Simulation summary

* D0a NbNi3, r2SCAN-relaxed structure, a < c < b: r²SCAN+SOC + Boltzmann transport with a constant mean free path (remark: the same calculation in r2SCAN missed its lab check; so anisotropic that a polycrystal's value can lie far from the mean) apparent Hall density at T = 295 K based on the magnitude of the average RH 3.26 ×10²² cm⁻³, Hall mobility μH at 295 K per nanometer of mean free path 1.40 cm² V⁻¹ s⁻¹